| Formula | Space group | Case | Theory | Result |
|---|---|---|---|---|
| CaZnFe2O6 | R3 | - | r2SCAN | density 5.13 g/cm³; cohesive energy 4.82 eV/atom |
| Ta2NiTe3 | C2/m | - | r2SCAN+rVV10 | density 9.47 g/cm³; energy above competing phases 27 meV/atom; cohesive energy 5.23 eV/atom; states at Fermi level 0.37 per eV per atom |
| NbFe3Al6 | Pmm2 | - | r2SCAN | density 5.25 g/cm³; energy above competing phases 115 meV/atom; cohesive energy 4.42 eV/atom; states at Fermi level 0.04 per eV per atom |
| TaTcO4 | P-1 | non-spin-polarized | r2SCAN | density 8.58 g/cm³; cohesive energy 6.56 eV/atom; states at Fermi level 0.445 per eV per atom |